DFT results

Calculations on Ag2GeS3 (space group Cmc21) with r²SCAN+D3 yield a formation energy of -0.28 eV per atom. Experimentally, it has a formation enthalpy of -198 kJ/mol (298 K, EMF).